DFT results

According to r2SCAN meta-GGA, a free-standing wire, 0.58 nm across and running along [100], of RuAl in Pm-3m (Al₃Ru₃ per period, 6 atoms in total) has a fraction of bulk bonds broken in the ideal cut (bond cutoff 3.1 Å) of 43 % and a fraction of undercoordinated atoms in the ideal bulk-cut structure of 100 %.